cubic Sc₃ZnO (space group Pm3̄m) was studied in HSE06, where its calculated energy gap equals 0.0 eV.
Within r2SCAN, triclinic ordered Ag₂ZnSiSe₁.₅S₂.₅ (space group P1) (+3% uniaxial strain along [100]) is found to have a lowest q = 0 optical phonon frequency ν_opt (minus sign if imaginary) of 33.16 cm⁻¹, a mean electronic dielectric constant ε∞ of 6.194 and a zero-frequency electronic refractive index (directional average) of 2.489.